Calculated properties

| Compound | Symmetry | Case | Theory | Result |
|---|---|---|---|---|
| orthorhombic BeBrCl | Pbam | under uniaxial strain of -2% in the [001] direction | PBE+D3(BJ) | CBM effective mass 0.60 m0 |
| monoclinic Mn9Zn3O16 | C2 | - | r2SCAN | calculated k-mesh bandgap (can be wider than the actual bandgap, values under 0.1 eV given as 0) 0.96 eV |
| cubic Ni4N (tetranickel nitride) | P-43m | - | PET-OMAD-S (machine-learned potential) | volume 10.4 A^3/atom |
| Ta5As6 | P63/mcm | - | SevenNet-0 (machine-learned potential) | volume 18.1 A^3/atom |